DFT results

We ran r2SCAN+U+rVV10 on Ca1 Cl12 Cs4 Mn3 (Im-3m, No. 229) and found that its splitting between the top valence band and the next same-spin band is 0.00 eV.